Compound & Symmetry & Method & Result \\
\hline
strontium gold oxide (Sr5Au2O8) & I4/mmm & r²SCAN & electron mass (in the ab plane) 0.44 m_e; electron mass (along c) 2.3 m_e \\
Pb2Rb2Ge2O7 & P-3m1 & r²SCAN & electron mass (in the ab plane) 0.49 m_e; electron mass (along c) 1.3 m_e \\
bismuth indium selenide (BiIn3Se6) & P21/m & r2SCAN+rVV10 & electron mass (along b) 0.27 m_e; electron mass (at 14° from the normal to the ab plane) 0.30 m_e; electron mass (at 14° from a) 0.62 m_e \\
K3Mg2CdCl9 & P-3m1 & r2SCAN+rVV10 & electron mass (in the ab plane) 0.39 m_e; electron mass (along c) 0.45 m_e \\